Calculations on a Zn atom (bonded to 4 O; to 5 O without the defect; 2.49 Å from the defect) at an O vacancy holding two H (charge 0; as two H on metals; the missing O was bonded to 2 In and 2 Zn; nearest metals In at 2.0 Å, Zn at 2.2 Å, In at 2.3 Å, Zn at 2.5 Å and Zn at 3.5 Å) in low-density amorphous InGaZnO4 (5.53 g/cm³) with LAK on r2SCAN geometries (remark: such values missed their lab check; a learned potential made the glass; the sign means little, as η is near 1) yield an electric quadrupole interaction constant C_Q(⁶⁷Zn) of 15.9 MHz.
Calculations on an O atom (bonded to 3 In; to 4 In without the defect; 2.49 Å from the defect) at interstitial H (charge -1; as a hydroxyl; nearest metals Zn at 2.4 Å, Zn at 2.6 Å, In at 2.7 Å, In at 2.7 Å and Zn at 2.8 Å) in amorphous InGaZnO_x (In/Ga/Zn molar ratio 2/1/3) with LAK on r2SCAN geometries (remark: such values missed their lab check; a learned potential made the glass; it may ionize in a larger cell; metals trap two of the electrons, and in HSE06 such forms are almost never as stable as charge +1; includes a lasting rearrangement of the glass) yield a ¹⁷O quadrupole coupling C_Q (eQV_zz/h) of 4.06 MHz.